Simulation summary

crystal  symmetry  case  theory  non-dissociative NH3 adsorption energy with the r2SCAN functional [eV]
(20-1) Hf3Cu4Sn4 surface  C2/m  -  r²SCAN  -1.49
(010) LaNiAl2 surface  Cmcm  -  r²SCAN  -0.84
(121) La3Cu4Ge4 surface  Immm  -  r²SCAN  -0.89
Lu3Cu4Sn4  C2/m  (20-1) surface  r²SCAN  -1.29